{"formula": "ScInAlN3", "sg": "P3m1", "case": "+1% uniaxial strain along [0001]", "xc": "PET-OMat-S (machine-learned potential)", "remark": "without LO-TO splitting", "ω_max(Γ) [cm⁻¹]": 638}